Within PET-MAD-S 1.6+D3(BJ) (machine-learned potential), trigonal MgCa$_2$F$_6$ in P$\bar{3}$1m, trigonal is found to have a formation energy of -4.0 eV per atom. trigonal ordered SnS$_{1.5}$Te$_{0.25}$Se$_{0.25}$ in P3m1, trigonal was studied in rVV10, where its formation energy equals -0.4 eV per atom. Within HSE06, tetragonal NaRbSe in P4/nmm, tetragonal is found to have a formation energy of -0.9 eV per atom. Within LDA, orthorhombic Sr$_2$GaSi in Amm2, orthorhombic is found to have a formation energy of -0.5 eV per atom.